Calculated properties

crystal & case & theory & remark & ion-clamped dielectric constant in the a direction & ε$_∞$ (E ∥ b) & electronic (ion-clamped) permittivity along c \\
\hline
perovskite CaTiO3 with 1 La for Ca and 1 Li for Ca in 8 formula units & lowest arrangement found, stress-free, space group Pm, pseudocubic axes a ≤ b ≤ c & PBEsol on r²SCAN+rVV10 geometries & this method missed its lab check & 6.19 & 6.17 & 5.94 \\
perovskite-type CaTiO$_3$ with 2 Er on the Ti sublattice and 1 vacancy on the O sublattice per 8 formula units & lowest arrangement found, stress-free, space group P1, pseudocubic axes a ≤ b ≤ c & PBEsol on r²SCAN+rVV10 geometries & this method missed its lab check & 5.06 & 4.97 & 4.78 \\